Simulation summary

1. cubic Ir (Fm-3m), (111) cleavage with Rh replacing Ir atoms at the fracture plane, Rh areal density 3.91 nm⁻², i.e. 1 per 4 in-plane primitive cells, uncharged cell, interlayer spacing 2.22 Å at the cut: DFT (r2SCAN) (remark: this method missed its lab check) change in the relaxed work of separation per Rh atom (its segregation energy from the crystal to the new surface, negative if it embrittles) -0.02 eV, relative change in the relaxed work of separation (from the pure crystal's) -0.3 %